Relaxed structures from a DFT study of these cases:
- a single Ru adatom on bare C54-TiSi2(001)
- a 2-atom Ru cluster on bare C54-TiSi2(001)
- a 3-atom Ru cluster on bare C54-TiSi2(001)

They can include metastable forms and reference structures, such as a clean host or a free molecule. Learned potentials proposed many of the starting structures, and made any amorphous part.

A slab (RuSi64Ti32), relaxed in r2SCAN+rVV10 with the first 48 atoms held:
97
Lattice="12.5473 0 0 -1.763 12.492 0 0 0 25" pbc="T T F"
Si 4.962 0.254 2
Ti 2.242 0.781 2
Si 12.07 1.307 2
Si 9.447 1.816 2
Ti 6.727 2.342 2
Si 4.008 2.869 2
Si 1.384 3.377 2
Ti 11.212 3.904 2
Si 8.493 4.43 2
Si 5.869 4.938 2
Ti 3.15 5.465 2
Si 0.43 5.992 2
Si 10.354 6.5 2
Ti 7.634 7.027 2
Si 4.915 7.553 2
Si 2.292 8.062 2
Ti -0.428 8.588 2
Si 9.4 9.115 2
Si 6.776 9.623 2
Ti 4.057 10.15 2
Si 1.338 10.676 2
Si -1.286 11.184 2
Ti 8.542 11.711 2
Si 5.822 12.238 2
Ti 0 0 4.127
Si 9.828 0.527 4.127
Si 7.204 1.035 4.127
Ti 4.485 1.562 4.127
Si 1.765 2.088 4.127
Si 11.689 2.596 4.127
Ti 8.97 3.123 4.127
Si 6.25 3.65 4.127
Si 3.627 4.158 4.127
Ti 0.907 4.684 4.127
Si 10.735 5.211 4.127
Si 8.111 5.719 4.127
Ti 5.392 6.246 4.127
Si 2.673 6.773 4.127
Si 0.049 7.281 4.127
Ti 9.877 7.807 4.127
Si 7.158 8.334 4.127
Si 4.534 8.842 4.127
Ti 1.814 9.369 4.127
Si -0.905 9.896 4.127
Si 9.019 10.404 4.127
Ti 6.299 10.93 4.127
Si 3.58 11.457 4.127
Si 0.956 11.965 4.127
Si 0.062 3.643 6.145
Si 8.038 2.022 6.21
Si 5.316 2.681 6.224
Si 4.454 5.293 6.222
Ti 3.592 7.809 6.247
Si 5.359 9.895 6.23
Si 3.536 0.429 6.269
Si 0.739 1.186 6.251
Ti 10.649 1.568 6.3
Ti 2.716 3.094 6.304
Si 10.028 4.158 6.285
Si 1.852 5.722 6.264
Ti -0.849 6.204 6.348
Si 8.995 6.752 6.278
Si 6.355 7.228 6.252
Si 0.886 8.352 6.277
Si 10.839 8.822 6.276
Ti 8.105 9.349 6.269
Si 2.746 10.364 6.307
Si 9.855 11.516 6.316
Si 7.26 11.904 6.31
Ti 7.228 4.606 6.425
Ti 0.014 10.954 6.377
Ti 6.217 0.095 6.464
Ru 2.078 1.017 8.127
Si 6.691 2.5 8.241
Si 9.076 3.121 8.288
Ti 11.716 3.069 8.302
Ti 4.585 4.108 8.332
Si 1.508 4.389 8.283
Ti 5.955 8.593 8.328
Si 12.104 0.378 8.351
Ti 8.536 0.665 8.422
Si 4.358 1.613 8.379
Ti 9.578 5.558 8.432
Si 6.588 6.092 8.386
Ti 1.514 7.035 8.39
Si 11.263 7.67 8.434
Si 8.585 7.978 8.359
Ti 10.258 10.13 8.424
Si 7.622 10.655 8.44
Si 5.091 10.954 8.395
Si 3.311 9.054 8.458
Si 0.501 9.448 8.453
Ti 2.312 11.561 8.5
Si 4.167 6.783 8.597
Si -0.478 5.534 9.118
Si -0.287 11.506 9.221
Si 6.16 0.357 9.473

A slab (RuSi64Ti32), relaxed in RPBE with the first 48 atoms held:
97
Lattice="12.5473 0 0 -1.763 12.492 0 0 0 25" pbc="T T F"
Si 4.962 0.254 2
Ti 2.242 0.781 2
Si 12.07 1.307 2
Si 9.447 1.816 2
Ti 6.727 2.342 2
Si 4.008 2.869 2
Si 1.384 3.377 2
Ti 11.212 3.904 2
Si 8.493 4.43 2
Si 5.869 4.938 2
Ti 3.15 5.465 2
Si 0.43 5.992 2
Si 10.354 6.5 2
Ti 7.634 7.027 2
Si 4.915 7.553 2
Si 2.292 8.062 2
Ti -0.428 8.588 2
Si 9.4 9.115 2
Si 6.776 9.623 2
Ti 4.057 10.15 2
Si 1.338 10.676 2
Si -1.286 11.184 2
Ti 8.542 11.711 2
Si 5.822 12.238 2
Ti 0 0 4.127
Si 9.828 0.527 4.127
Si 7.204 1.035 4.127
Ti 4.485 1.562 4.127
Si 1.765 2.088 4.127
Si 11.689 2.596 4.127
Ti 8.97 3.123 4.127
Si 6.25 3.65 4.127
Si 3.627 4.158 4.127
Ti 0.907 4.684 4.127
Si 10.735 5.211 4.127
Si 8.111 5.719 4.127
Ti 5.392 6.246 4.127
Si 2.673 6.773 4.127
Si 0.049 7.281 4.127
Ti 9.877 7.807 4.127
Si 7.158 8.334 4.127
Si 4.534 8.842 4.127
Ti 1.814 9.369 4.127
Si -0.905 9.896 4.127
Si 9.019 10.404 4.127
Ti 6.299 10.93 4.127
Si 3.58 11.457 4.127
Si 0.956 11.965 4.127
Si 8.028 2.024 6.249
Si 0.053 3.647 6.177
Si 3.525 0.44 6.317
Si 0.746 1.169 6.28
Ti 10.65 1.568 6.329
Si 5.331 2.675 6.269
Ti 2.718 3.097 6.316
Si 10.016 4.17 6.324
Si 4.461 5.283 6.25
Si 1.86 5.709 6.307
Si 8.99 6.761 6.316
Si 6.355 7.227 6.294
Ti 3.597 7.804 6.29
Si 0.891 8.35 6.319
Si 10.839 8.823 6.317
Ti 8.105 9.352 6.294
Si 5.356 9.899 6.269
Si 2.744 10.364 6.349
Si 7.251 11.907 6.341
Ti 7.23 4.617 6.444
Ti -0.844 6.201 6.388
Ti 0.009 10.959 6.418
Si 9.849 11.507 6.353
Ti 6.216 0.087 6.502
Ru 2.049 1.074 8.216
Si 12.062 0.358 8.426
Si 6.7 2.53 8.353
Ti 11.725 3.045 8.371
Si 9.092 3.132 8.371
Ti 4.577 4.111 8.403
Si 1.526 4.335 8.356
Si 8.584 8.001 8.429
Ti 5.96 8.597 8.4
Ti 8.561 0.673 8.492
Si 4.357 1.617 8.472
Ti 9.571 5.57 8.51
Si 6.611 6.079 8.456
Ti 1.529 7.015 8.463
Si 11.271 7.661 8.506
Si 3.298 9.053 8.538
Si 0.518 9.458 8.519
Ti 10.263 10.13 8.506
Si 7.65 10.658 8.489
Si 5.095 10.97 8.468
Ti 2.313 11.567 8.58
Si 4.173 6.776 8.68
Si -0.468 5.515 9.232
Si -0.28 11.534 9.346
Si 6.173 0.366 9.617

A slab (RuSi64Ti32), relaxed in PBEsol with the first 48 atoms held:
97
Lattice="12.5473 0 0 -1.763 12.492 0 0 0 25" pbc="T T F"
Si 4.962 0.254 2
Ti 2.242 0.781 2
Si 12.07 1.307 2
Si 9.447 1.816 2
Ti 6.727 2.342 2
Si 4.008 2.869 2
Si 1.384 3.377 2
Ti 11.212 3.904 2
Si 8.493 4.43 2
Si 5.869 4.938 2
Ti 3.15 5.465 2
Si 0.43 5.992 2
Si 10.354 6.5 2
Ti 7.634 7.027 2
Si 4.915 7.553 2
Si 2.292 8.062 2
Ti -0.428 8.588 2
Si 9.4 9.115 2
Si 6.776 9.623 2
Ti 4.057 10.15 2
Si 1.338 10.676 2
Si -1.286 11.184 2
Ti 8.542 11.711 2
Si 5.822 12.238 2
Ti 0 0 4.127
Si 9.828 0.527 4.127
Si 7.204 1.035 4.127
Ti 4.485 1.562 4.127
Si 1.765 2.088 4.127
Si 11.689 2.596 4.127
Ti 8.97 3.123 4.127
Si 6.25 3.65 4.127
Si 3.627 4.158 4.127
Ti 0.907 4.684 4.127
Si 10.735 5.211 4.127
Si 8.111 5.719 4.127
Ti 5.392 6.246 4.127
Si 2.673 6.773 4.127
Si 0.049 7.281 4.127
Ti 9.877 7.807 4.127
Si 7.158 8.334 4.127
Si 4.534 8.842 4.127
Ti 1.814 9.369 4.127
Si -0.905 9.896 4.127
Si 9.019 10.404 4.127
Ti 6.299 10.93 4.127
Si 3.58 11.457 4.127
Si 0.956 11.965 4.127
Si 0.066 3.67 6.139
Si 0.741 1.182 6.24
Si 8.045 2.021 6.211
Si 5.318 2.674 6.227
Si 4.462 5.292 6.23
Si 6.346 7.231 6.244
Ti 3.596 7.81 6.234
Si 5.379 9.884 6.223
Si 3.53 0.439 6.268
Ti 10.653 1.56 6.302
Ti 2.717 3.101 6.297
Si 10.029 4.151 6.285
Si 1.848 5.723 6.264
Ti -0.853 6.207 6.332
Si 9.005 6.744 6.269
Si 0.896 8.342 6.266
Si 10.829 8.823 6.272
Ti 8.105 9.345 6.263
Si 2.744 10.365 6.302
Si 9.857 11.497 6.308
Si 7.24 11.911 6.292
Ti 6.22 0.084 6.45
Ti 7.234 4.607 6.403
Ti 0.012 10.957 6.373
Ru 2.06 1.045 8.129
Si 6.723 2.534 8.259
Ti 11.776 3.021 8.277
Si 9.135 3.107 8.313
Ti 4.627 4.09 8.337
Si 1.593 4.363 8.29
Si 8.593 7.971 8.347
Ti 5.958 8.584 8.315
Si 12.07 0.347 8.35
Ti 8.53 0.666 8.406
Si 4.343 1.623 8.386
Ti 9.59 5.552 8.415
Si 6.633 6.083 8.372
Ti 1.519 7.032 8.382
Si 11.275 7.659 8.429
Si 3.295 9.049 8.441
Si 0.535 9.45 8.432
Ti 10.269 10.121 8.415
Si 7.658 10.678 8.396
Si 5.097 10.948 8.383
Si 4.175 6.731 8.507
Ti 2.319 11.576 8.476
Si -0.455 5.499 9.034
Si -0.28 11.514 9.182
Si 6.163 0.367 9.443

A slab (Ru2Si64Ti32), relaxed in r2SCAN+rVV10 with the first 48 atoms held:
98
Lattice="12.5473 0 0 -1.763 12.492 0 0 0 25" pbc="T T F"
Si 4.962 0.254 2
Ti 2.242 0.781 2
Si 12.07 1.307 2
Si 9.447 1.816 2
Ti 6.727 2.342 2
Si 4.008 2.869 2
Si 1.384 3.377 2
Ti 11.212 3.904 2
Si 8.493 4.43 2
Si 5.869 4.938 2
Ti 3.15 5.465 2
Si 0.43 5.992 2
Si 10.354 6.5 2
Ti 7.634 7.027 2
Si 4.915 7.553 2
Si 2.292 8.062 2
Ti -0.428 8.588 2
Si 9.4 9.115 2
Si 6.776 9.623 2
Ti 4.057 10.15 2
Si 1.338 10.676 2
Si -1.286 11.184 2
Ti 8.542 11.711 2
Si 5.822 12.238 2
Ti 0 0 4.127
Si 9.828 0.527 4.127
Si 7.204 1.035 4.127
Ti 4.485 1.562 4.127
Si 1.765 2.088 4.127
Si 11.689 2.596 4.127
Ti 8.97 3.123 4.127
Si 6.25 3.65 4.127
Si 3.627 4.158 4.127
Ti 0.907 4.684 4.127
Si 10.735 5.211 4.127
Si 8.111 5.719 4.127
Ti 5.392 6.246 4.127
Si 2.673 6.773 4.127
Si 0.049 7.281 4.127
Ti 9.877 7.807 4.127
Si 7.158 8.334 4.127
Si 4.534 8.842 4.127
Ti 1.814 9.369 4.127
Si -0.905 9.896 4.127
Si 9.019 10.404 4.127
Ti 6.299 10.93 4.127
Si 3.58 11.457 4.127
Si 0.956 11.965 4.127
Si 0.83 1.131 6.215
Si 8.169 2.002 6.238
Si 5.334 2.644 6.242
Si 1.833 5.724 6.235
Ti 11.632 6.272 6.222
Ti 3.589 7.814 6.203
Si 0.866 8.35 6.229
Ti 8.114 9.334 6.233
Si 5.371 9.883 6.244
Si 3.635 0.49 6.332
Ti 10.773 1.568 6.345
Si -0.051 3.743 6.256
Si 9.856 4.19 6.295
Ti 7.156 4.646 6.338
Si 4.435 5.252 6.269
Si 8.929 6.785 6.297
Si 6.318 7.265 6.252
Si 10.827 8.825 6.29
Si 2.75 10.396 6.298
Si 9.832 11.396 6.272
Si 7.306 11.888 6.301
Ti 6.301 0.022 6.408
Ti 2.688 3.136 6.388
Ti 0.01 10.96 6.388
Ru 2.068 0.762 8.154
Si 6.973 2.497 8.207
Si 12.196 0.026 8.319
Ru 4.63 1.627 8.279
Ti 8.779 0.645 8.449
Ti 0.197 2.51 8.394
Si 9.966 2.999 8.372
Si 2.103 4.678 8.427
Si -0.425 5.143 8.448
Ti 9.47 5.543 8.429
Si 6.748 6.142 8.353
Si 3.996 6.585 8.373
Ti 1.381 7.059 8.365
Si 11.271 7.478 8.446
Si 8.417 8.054 8.419
Ti 5.799 8.535 8.383
Si 3.173 9.013 8.382
Si 0.467 9.38 8.388
Si 5.187 10.964 8.405
Ti 4.959 4.105 8.452
Ti 10.221 9.979 8.476
Si 7.627 10.468 8.503
Ti 2.356 11.489 8.573
Si 2.803 2.691 9.33
Si 6.322 0.436 9.372
Si -0.238 11.316 9.374

A slab (Ru2Si64Ti32), relaxed in RPBE with the first 48 atoms held:
98
Lattice="12.5473 0 0 -1.763 12.492 0 0 0 25" pbc="T T F"
Si 4.962 0.254 2
Ti 2.242 0.781 2
Si 12.07 1.307 2
Si 9.447 1.816 2
Ti 6.727 2.342 2
Si 4.008 2.869 2
Si 1.384 3.377 2
Ti 11.212 3.904 2
Si 8.493 4.43 2
Si 5.869 4.938 2
Ti 3.15 5.465 2
Si 0.43 5.992 2
Si 10.354 6.5 2
Ti 7.634 7.027 2
Si 4.915 7.553 2
Si 2.292 8.062 2
Ti -0.428 8.588 2
Si 9.4 9.115 2
Si 6.776 9.623 2
Ti 4.057 10.15 2
Si 1.338 10.676 2
Si -1.286 11.184 2
Ti 8.542 11.711 2
Si 5.822 12.238 2
Ti 0 0 4.127
Si 9.828 0.527 4.127
Si 7.204 1.035 4.127
Ti 4.485 1.562 4.127
Si 1.765 2.088 4.127
Si 11.689 2.596 4.127
Ti 8.97 3.123 4.127
Si 6.25 3.65 4.127
Si 3.627 4.158 4.127
Ti 0.907 4.684 4.127
Si 10.735 5.211 4.127
Si 8.111 5.719 4.127
Ti 5.392 6.246 4.127
Si 2.673 6.773 4.127
Si 0.049 7.281 4.127
Ti 9.877 7.807 4.127
Si 7.158 8.334 4.127
Si 4.534 8.842 4.127
Ti 1.814 9.369 4.127
Si -0.905 9.896 4.127
Si 9.019 10.404 4.127
Ti 6.299 10.93 4.127
Si 3.58 11.457 4.127
Si 0.956 11.965 4.127
Ti 3.59 7.812 6.239
Si 0.834 1.122 6.254
Si 8.156 2.007 6.273
Si 5.351 2.636 6.286
Si -0.054 3.741 6.294
Si 9.863 4.19 6.326
Si 4.438 5.25 6.307
Si 1.834 5.72 6.274
Ti 11.633 6.27 6.257
Si 8.931 6.783 6.33
Si 6.321 7.261 6.291
Si 0.864 8.352 6.269
Si 10.824 8.826 6.329
Ti 8.112 9.332 6.265
Si 5.371 9.886 6.283
Si 2.75 10.392 6.34
Si 9.835 11.402 6.314
Si 7.302 11.889 6.333
Ti 6.299 0.023 6.448
Si 3.637 0.487 6.375
Ti 10.77 1.571 6.368
Ti 2.693 3.131 6.428
Ti 7.163 4.648 6.363
Ti 0.013 10.962 6.421
Ru 2.067 0.758 8.234
Si 7.023 2.533 8.308
Si 12.143 0.036 8.408
Ru 4.642 1.622 8.365
Si 9.975 3.002 8.432
Si 6.738 6.127 8.421
Ti 1.374 7.057 8.437
Ti 8.821 0.65 8.52
Ti 0.202 2.511 8.471
Ti 4.963 4.103 8.527
Si 2.109 4.669 8.493
Si -0.443 5.13 8.51
Ti 9.451 5.532 8.497
Si 4.001 6.59 8.45
Si 11.253 7.475 8.513
Si 8.434 8.046 8.48
Ti 5.809 8.536 8.454
Si 3.179 9.003 8.456
Si 0.474 9.397 8.457
Si 5.181 10.971 8.474
Ti 10.217 9.979 8.557
Si 7.637 10.483 8.553
Ti 2.362 11.486 8.66
Si 6.35 0.451 9.502
Si 2.806 2.686 9.464
Si -0.249 11.322 9.507

A slab (Ru2Si64Ti32), relaxed in PBEsol with the first 48 atoms held:
98
Lattice="12.5473 0 0 -1.763 12.492 0 0 0 25" pbc="T T F"
Si 4.962 0.254 2
Ti 2.242 0.781 2
Si 12.07 1.307 2
Si 9.447 1.816 2
Ti 6.727 2.342 2
Si 4.008 2.869 2
Si 1.384 3.377 2
Ti 11.212 3.904 2
Si 8.493 4.43 2
Si 5.869 4.938 2
Ti 3.15 5.465 2
Si 0.43 5.992 2
Si 10.354 6.5 2
Ti 7.634 7.027 2
Si 4.915 7.553 2
Si 2.292 8.062 2
Ti -0.428 8.588 2
Si 9.4 9.115 2
Si 6.776 9.623 2
Ti 4.057 10.15 2
Si 1.338 10.676 2
Si -1.286 11.184 2
Ti 8.542 11.711 2
Si 5.822 12.238 2
Ti 0 0 4.127
Si 9.828 0.527 4.127
Si 7.204 1.035 4.127
Ti 4.485 1.562 4.127
Si 1.765 2.088 4.127
Si 11.689 2.596 4.127
Ti 8.97 3.123 4.127
Si 6.25 3.65 4.127
Si 3.627 4.158 4.127
Ti 0.907 4.684 4.127
Si 10.735 5.211 4.127
Si 8.111 5.719 4.127
Ti 5.392 6.246 4.127
Si 2.673 6.773 4.127
Si 0.049 7.281 4.127
Ti 9.877 7.807 4.127
Si 7.158 8.334 4.127
Si 4.534 8.842 4.127
Ti 1.814 9.369 4.127
Si -0.905 9.896 4.127
Si 9.019 10.404 4.127
Ti 6.299 10.93 4.127
Si 3.58 11.457 4.127
Si 0.956 11.965 4.127
Si 0.828 1.122 6.211
Si 8.169 2.011 6.24
Si 5.343 2.643 6.238
Si 1.823 5.728 6.23
Ti 11.638 6.271 6.216
Si 6.309 7.264 6.245
Ti 3.592 7.811 6.203
Si 0.879 8.344 6.224
Ti 8.11 9.334 6.229
Si 5.386 9.878 6.237
Si 3.636 0.489 6.321
Ti 10.772 1.567 6.336
Si -0.045 3.739 6.255
Si 9.85 4.194 6.283
Ti 7.161 4.648 6.329
Si 4.445 5.252 6.263
Si 8.944 6.78 6.284
Si 10.818 8.824 6.284
Si 2.745 10.389 6.293
Si 9.836 11.398 6.271
Si 7.295 11.894 6.295
Ti 6.296 0.023 6.405
Ti 2.692 3.131 6.385
Ti 0.013 10.957 6.384
Ru 2.075 0.754 8.148
Si 6.992 2.543 8.224
Si 12.145 0.044 8.329
Ru 4.628 1.622 8.268
Si 6.737 6.128 8.338
Ti 8.773 0.672 8.433
Ti 0.235 2.505 8.385
Si 10.009 3.003 8.356
Ti 4.942 4.099 8.437
Si 2.104 4.674 8.414
Si -0.446 5.101 8.409
Ti 9.463 5.534 8.414
Si 4.01 6.585 8.371
Ti 1.372 7.052 8.353
Si 11.245 7.485 8.418
Si 8.455 8.035 8.387
Ti 5.823 8.539 8.365
Si 3.183 9.009 8.381
Si 0.48 9.382 8.381
Si 7.641 10.529 8.449
Si 5.166 10.956 8.396
Ti 10.22 9.989 8.462
Ti 2.355 11.495 8.552
Si 6.327 0.449 9.346
Si 2.808 2.682 9.319
Si -0.256 11.319 9.348

A slab (Ru3Si64Ti32), relaxed in r2SCAN+rVV10 with the first 48 atoms held:
99
Lattice="12.5473 0 0 -1.763 12.492 0 0 0 25" pbc="T T F"
Si 4.962 0.254 2
Ti 2.242 0.781 2
Si 12.07 1.307 2
Si 9.447 1.816 2
Ti 6.727 2.342 2
Si 4.008 2.869 2
Si 1.384 3.377 2
Ti 11.212 3.904 2
Si 8.493 4.43 2
Si 5.869 4.938 2
Ti 3.15 5.465 2
Si 0.43 5.992 2
Si 10.354 6.5 2
Ti 7.634 7.027 2
Si 4.915 7.553 2
Si 2.292 8.062 2
Ti -0.428 8.588 2
Si 9.4 9.115 2
Si 6.776 9.623 2
Ti 4.057 10.15 2
Si 1.338 10.676 2
Si -1.286 11.184 2
Ti 8.542 11.711 2
Si 5.822 12.238 2
Ti 0 0 4.127
Si 9.828 0.527 4.127
Si 7.204 1.035 4.127
Ti 4.485 1.562 4.127
Si 1.765 2.088 4.127
Si 11.689 2.596 4.127
Ti 8.97 3.123 4.127
Si 6.25 3.65 4.127
Si 3.627 4.158 4.127
Ti 0.907 4.684 4.127
Si 10.735 5.211 4.127
Si 8.111 5.719 4.127
Ti 5.392 6.246 4.127
Si 2.673 6.773 4.127
Si 0.049 7.281 4.127
Ti 9.877 7.807 4.127
Si 7.158 8.334 4.127
Si 4.534 8.842 4.127
Ti 1.814 9.369 4.127
Si -0.905 9.896 4.127
Si 9.019 10.404 4.127
Ti 6.299 10.93 4.127
Si 3.58 11.457 4.127
Si 0.956 11.965 4.127
Si -0.01 3.688 6.127
Si 7.217 11.927 6.126
Si 0.771 1.193 6.231
Ti 10.759 1.562 6.202
Si 8.199 1.929 6.231
Si 6.345 7.229 6.245
Ti 3.603 7.807 6.239
Si 0.862 8.386 6.245
Si 10.003 4.142 6.325
Si 4.517 5.158 6.279
Si 1.852 5.726 6.253
Ti -0.875 6.254 6.303
Si 8.954 6.79 6.305
Si 10.8 8.825 6.305
Ti 8.081 9.361 6.304
Si 5.354 9.889 6.253
Si 2.69 10.457 6.279
Si 9.751 11.473 6.325
Si 3.529 0.538 6.351
Si 5.441 2.585 6.352
Ti 2.683 3.134 6.4
Ti 7.252 4.635 6.371
Ti -0.045 10.98 6.371
Ti 4.524 12.481 6.399
Ru 1.875 0.834 8.191
Ru 7.095 2.288 8.19
Ti 9.481 0.27 8.303
Ru 4.485 1.561 8.306
Ti 12.039 2.851 8.304
Si 4.039 6.405 8.298
Si 3.171 9.211 8.298
Si 12.098 0.21 8.409
Si 9.421 2.912 8.408
Si 1.982 4.7 8.444
Ti 9.601 5.53 8.44
Si 6.749 6.153 8.416
Ti 1.486 7.139 8.359
Ti 5.722 8.476 8.36
Si 0.456 9.461 8.417
Ti 10.152 10.084 8.441
Si 5.234 10.917 8.444
Si 11.31 7.608 8.476
Si 8.445 8.006 8.475
Ti 5.02 4.023 8.557
Ti 2.185 11.591 8.556
Si -0.352 5.46 8.915
Si 7.561 10.154 8.919
Si 6.28 0.421 9.319
Si 2.689 2.701 9.32
Si 7.539 4.245 9.41
Si -0.332 11.369 9.411

A slab (Ru3Si64Ti32), relaxed in RPBE with the first 48 atoms held:
99
Lattice="12.5473 0 0 -1.763 12.492 0 0 0 25" pbc="T T F"
Si 4.962 0.254 2
Ti 2.242 0.781 2
Si 12.07 1.307 2
Si 9.447 1.816 2
Ti 6.727 2.342 2
Si 4.008 2.869 2
Si 1.384 3.377 2
Ti 11.212 3.904 2
Si 8.493 4.43 2
Si 5.869 4.938 2
Ti 3.15 5.465 2
Si 0.43 5.992 2
Si 10.354 6.5 2
Ti 7.634 7.027 2
Si 4.915 7.553 2
Si 2.292 8.062 2
Ti -0.428 8.588 2
Si 9.4 9.115 2
Si 6.776 9.623 2
Ti 4.057 10.15 2
Si 1.338 10.676 2
Si -1.286 11.184 2
Ti 8.542 11.711 2
Si 5.822 12.238 2
Ti 0 0 4.127
Si 9.828 0.527 4.127
Si 7.204 1.035 4.127
Ti 4.485 1.562 4.127
Si 1.765 2.088 4.127
Si 11.689 2.596 4.127
Ti 8.97 3.123 4.127
Si 6.25 3.65 4.127
Si 3.627 4.158 4.127
Ti 0.907 4.684 4.127
Si 10.735 5.211 4.127
Si 8.111 5.719 4.127
Ti 5.392 6.246 4.127
Si 2.673 6.773 4.127
Si 0.049 7.281 4.127
Ti 9.877 7.807 4.127
Si 7.158 8.334 4.127
Si 4.534 8.842 4.127
Ti 1.814 9.369 4.127
Si -0.905 9.896 4.127
Si 9.019 10.404 4.127
Ti 6.299 10.93 4.127
Si 3.58 11.457 4.127
Si 0.956 11.965 4.127
Ti 10.759 1.561 6.233
Si -0.008 3.691 6.16
Si 7.214 11.924 6.159
Si 0.785 1.178 6.263
Si 8.185 1.945 6.263
Si 4.507 5.169 6.327
Si 1.86 5.729 6.288
Ti -0.869 6.248 6.346
Si 8.959 6.786 6.342
Si 6.346 7.226 6.283
Ti 3.603 7.807 6.259
Si 0.861 8.389 6.283
Si 10.795 8.828 6.342
Ti 8.075 9.367 6.347
Si 5.346 9.886 6.288
Si 2.7 10.446 6.327
Si 3.531 0.531 6.398
Si 5.439 2.592 6.398
Ti 2.683 3.135 6.442
Si 9.996 4.144 6.364
Ti 7.25 4.634 6.405
Ti -0.043 10.981 6.405
Si 9.758 11.471 6.364
Ti 4.524 12.48 6.442
Ru 1.866 0.836 8.271
Ru 7.104 2.287 8.271
Ti 9.458 0.266 8.371
Ru 4.485 1.561 8.392
Ti 12.061 2.855 8.372
Si 4.018 6.44 8.376
Ti 1.471 7.145 8.437
Ti 5.736 8.47 8.438
Si 3.189 9.175 8.376
Si 12.083 0.212 8.496
Si 9.435 2.91 8.495
Si 1.962 4.691 8.5
Ti 9.603 5.521 8.518
Si 6.762 6.138 8.485
Si 11.285 7.611 8.54
Si 8.47 8.003 8.54
Si 0.445 9.476 8.485
Ti 10.152 10.093 8.518
Si 5.249 10.925 8.5
Ti 5.009 4.035 8.643
Ti 2.198 11.58 8.643
Si -0.36 5.458 9.023
Si 7.568 10.156 9.026
Si 6.292 0.419 9.452
Si 2.678 2.704 9.453
Si 7.537 4.236 9.557
Si -0.33 11.379 9.558

A slab (Ru3Si64Ti32), relaxed in PBEsol with the first 48 atoms held:
99
Lattice="12.5473 0 0 -1.763 12.492 0 0 0 25" pbc="T T F"
Si 4.962 0.254 2
Ti 2.242 0.781 2
Si 12.07 1.307 2
Si 9.447 1.816 2
Ti 6.727 2.342 2
Si 4.008 2.869 2
Si 1.384 3.377 2
Ti 11.212 3.904 2
Si 8.493 4.43 2
Si 5.869 4.938 2
Ti 3.15 5.465 2
Si 0.43 5.992 2
Si 10.354 6.5 2
Ti 7.634 7.027 2
Si 4.915 7.553 2
Si 2.292 8.062 2
Ti -0.428 8.588 2
Si 9.4 9.115 2
Si 6.776 9.623 2
Ti 4.057 10.15 2
Si 1.338 10.676 2
Si -1.286 11.184 2
Ti 8.542 11.711 2
Si 5.822 12.238 2
Ti 0 0 4.127
Si 9.828 0.527 4.127
Si 7.204 1.035 4.127
Ti 4.485 1.562 4.127
Si 1.765 2.088 4.127
Si 11.689 2.596 4.127
Ti 8.97 3.123 4.127
Si 6.25 3.65 4.127
Si 3.627 4.158 4.127
Ti 0.907 4.684 4.127
Si 10.735 5.211 4.127
Si 8.111 5.719 4.127
Ti 5.392 6.246 4.127
Si 2.673 6.773 4.127
Si 0.049 7.281 4.127
Ti 9.877 7.807 4.127
Si 7.158 8.334 4.127
Si 4.534 8.842 4.127
Ti 1.814 9.369 4.127
Si -0.905 9.896 4.127
Si 9.019 10.404 4.127
Ti 6.299 10.93 4.127
Si 3.58 11.457 4.127
Si 0.956 11.965 4.127
Si -0.014 3.716 6.15
Si 7.22 11.899 6.149
Si 0.762 1.183 6.227
Ti 10.758 1.561 6.211
Si 8.207 1.94 6.227
Si 1.837 5.735 6.242
Si 6.337 7.236 6.235
Ti 3.603 7.808 6.224
Si 0.87 8.379 6.235
Si 5.369 9.88 6.242
Si 3.525 0.535 6.344
Si 5.445 2.588 6.344
Si 9.98 4.157 6.307
Si 4.512 5.171 6.279
Ti 11.661 6.27 6.277
Si 8.956 6.784 6.297
Si 10.798 8.831 6.297
Ti 8.093 9.345 6.277
Si 2.694 10.444 6.279
Si 9.774 11.458 6.307
Ti 2.682 3.133 6.398
Ti 7.238 4.639 6.365
Ti -0.032 10.976 6.365
Ti 4.524 12.482 6.398
Ru 1.877 0.824 8.181
Ru 7.093 2.299 8.182
Ti 9.397 0.355 8.307
Ru 4.484 1.563 8.294
Ti 12.119 2.768 8.307
Si 4.028 6.444 8.302
Ti 1.468 7.13 8.348
Ti 5.739 8.485 8.348
Si 3.178 9.171 8.302
Si 12.069 0.185 8.412
Si 9.447 2.938 8.411
Si 2.005 4.7 8.429
Ti 9.601 5.533 8.425
Si 6.743 6.161 8.405
Si 0.465 9.454 8.405
Ti 10.153 10.082 8.425
Si 5.2 10.915 8.428
Ti 5.002 4.031 8.538
Si 11.291 7.6 8.46
Si 8.463 8.015 8.46
Ti 2.205 11.585 8.538
Si -0.357 5.411 8.79
Si 7.563 10.204 8.789
Si 6.284 0.432 9.309
Si 2.683 2.692 9.308
Si 7.537 4.25 9.388
Si -0.33 11.365 9.388
